## MnLi3Zn4 [No. 123]
PBEsol results
V/N: 13.9 Å^3/atom

## Sr2Ni2As2N [No. 12], ε_[001] = -1%, uniaxial
HISS results
density of states within about 0.2 eV of the Fermi energy: 0.389 states/eV per atom